DFT results

Calculations on a sheet of CdZnCl4 in C2/m (2 layers) with HSE06@PBE yield an EA of 3.57 eV.

Calculations on MgZnO2(10-10) in #166 (slab thickness = 5.2 Å) with HSE06+D3(BJ) yield an EA of 2.94 eV.

Calculations on a thin film exposing the (001) face of HZO (~8 Å slab cut parallel to {101} of the tetragonal parent structure, with S occupying the outermost O sites) with LDA yield an EA of 5.12 eV.

Calculations on zincblende aluminum phosphide(110) (slab thickness = 5.8 Å) with PBE yield an EA of 5.14 eV.